Formula; Symmetry; Functional; Result
ordered Ta₁.₅Nb₂.₅Au; Amm2, #38; PET-OMat-S (machine-learned potential); "shear modulus (VRH average) 37.31 GPa; polycrystalline Young's modulus (Hill) 104.3 GPa; Γ-point frequency of the computational cell's topmost phonon branch 213.2 cm⁻¹; mixing energy relative to Ta₄Au and Nb₄Au in the Fmmm structure -1.762 meV atom⁻¹; Poisson's ratio (Voigt–Reuss–Hill average) 0.398; speed of sound (longitudinal, polycrystalline) 4.144 km/s"
ordered Cs₁.₅RbLi₀.₅Sb; R3̄m, #166; SevenNet-0+D3(BJ) (machine-learned potential); "shear modulus (VRH average) 4.68 GPa; polycrystalline Young's modulus (Hill) 12.05 GPa; elastic constant C11 18.81 GPa; elastic constant C12 9.62 GPa; elastic constant C13 2.50 GPa; elastic constant C33 18.78 GPa"
ordered Al₀.₅InGa₀.₅O₃; P6̄m2, #187; PBEsol; "shear modulus (VRH average) 83.04 GPa; polycrystalline Young's modulus (Hill) 217.7 GPa; elastic constant C11 288.7 GPa; elastic constant C12 153.1 GPa; elastic constant C13 135.5 GPa"
BrCdCl₃K₂; Cm, #8; PET-OMAD-S (machine-learned potential); "shear modulus (VRH average) 8.65 GPa; polycrystalline Young's modulus (Hill) 22.26 GPa; Γ-point frequency of the computational cell's topmost phonon branch 229.4 cm⁻¹; mixing energy relative to K₂CdBr₄ and K₂CdCl₄ in the C2/m structure 4.913 meV atom⁻¹; Poisson's ratio (Voigt–Reuss–Hill average) 0.287; speed of sound (longitudinal, polycrystalline) 3.034 km/s"
ordered CsNa₀.₅Li₀.₅Te₀.₅Se₀.₅; I2₁2₁2₁, #24; PET-OMat-S (machine-learned potential); "shear modulus (VRH average) 7.85 GPa; polycrystalline Young's modulus (Hill) 19.98 GPa; Γ-point frequency of the computational cell's topmost phonon branch 253.4 cm⁻¹; mixing energy relative to Cs₂NaLiTe₂ and Cs₂NaLiSe₂ in the P4̄m2 structure 8.752 meV atom⁻¹; Poisson's ratio (Voigt–Reuss–Hill average) 0.273; speed of sound (longitudinal, polycrystalline) 2.552 km/s"
Ag₂CuPt₅; I4/mmm, #139; PBEsol; "shear modulus (VRH average) 73.46 GPa; polycrystalline Young's modulus (Hill) 198.8 GPa; elastic constant C11 360.7 GPa; elastic constant C12 136.4 GPa; elastic constant C13 187.1 GPa; elastic constant C33 284.0 GPa"
ordered Hg₀.₅Zn₀.₅S₀.₅Se₀.₅; R3m, #160; Stillinger-Weber (force field); "shear modulus (VRH average) 25.72 GPa; polycrystalline Young's modulus (Hill) 68.50 GPa; elastic constant C11 105.8 GPa; elastic constant C12 51.71 GPa; elastic constant C13 46.84 GPa; elastic constant C33 108.7 GPa"
Cd₂HgSTe₂; Cm, #8; PET-OMAD-S (machine-learned potential); "shear modulus (VRH average) 13.94 GPa; polycrystalline Young's modulus (Hill) 37.94 GPa; Poisson's ratio (Voigt–Reuss–Hill average) 0.360; speed of sound (longitudinal, polycrystalline) 3.163 km/s; polycrystalline shear wave velocity 1.478 km/s; elastic Debye temperature θD 157.9 K"
Mo₂P₄TaW; Fmm2, #42; PET-OMat-S (machine-learned potential); "shear modulus (VRH average) 134.9 GPa; polycrystalline Young's modulus (Hill) 332.8 GPa; Poisson's ratio (Voigt–Reuss–Hill average) 0.233; speed of sound (longitudinal, polycrystalline) 6.394 km/s; polycrystalline shear wave velocity 3.771 km/s; elastic Debye temperature θD 505.7 K"
Cd₂CuGaSe₄; I4̄, #82; PET-MAD-S 1.6 (machine-learned potential); "shear modulus (VRH average) 20.49 GPa; polycrystalline Young's modulus (Hill) 54.78 GPa; elastic constant C11 73.11 GPa; elastic constant C12 48.00 GPa; elastic constant C13 47.95 GPa; elastic constant C33 69.58 GPa"
TiNbPd4; Pmmm; PET-OMAD-S (machine-learned potential); "shear modulus (VRH average) 65.97 GPa; polycrystalline Young's modulus (Hill) 177.3 GPa; Poisson's ratio (Voigt–Reuss–Hill average) 0.344; speed of sound (longitudinal, polycrystalline) 5.158 km/s; polycrystalline shear wave velocity 2.514 km/s; elastic Debye temperature θD 340.8 K"
Al₂HfO₆Sr; R3, #146; MACE-MPA-0 (machine-learned potential); "shear modulus (VRH average) 87.00 GPa; polycrystalline Young's modulus (Hill) 219.6 GPa; elastic constant C11 331.8 GPa; elastic constant C12 124.5 GPa; elastic constant C13 64.87 GPa; elastic constant C33 244.0 GPa"